Calculated properties

crystal; space group; system; method; remark; result
Zr2NiGe; P21/m, monoclinic; -; DFT-HSE06; -; formation energy -0.7 eV/atom
CdZnGe; Cmcm, orthorhombic; -; DFT (LDA); doubtful: this method may have relaxed the cell to another structure than the given one; density of states within about 0.2 eV of the Fermi level 0.205 states/eV per atom
Al4Sn; I4/m, tetragonal; -; DFT-r2SCAN; -; lowest optical phonon at the zone centre (negative if imaginary) 121.9 cm⁻¹
SrAl2Po4; I422, tetragonal; -; DFT-r2SCAN; -; hole mass (harmonic mean over directions) 0.228 m_e
ZrPdAg; P4/nmm; -; DFT-r2SCAN; -; resistivity times mean free path, ρλ (along c) 23.90 10⁻¹⁶ Ω m²
In3AlAs4; R3m, rhombohedral; +2.4% uniaxial deformation along [11-20]; SOGGA; -; "energy relative to the unstrained cell 3.526 meV/atom; uniaxial stress, positive in tension 1.764 GPa"
Al3GaAsSb3; Pmm2; -; DFT-PBEsol; -; volume 27 Å³/atom
CaHfIrAl; F-43m, cubic; -; DFT-r2SCAN; -; volume 18 Å³/atom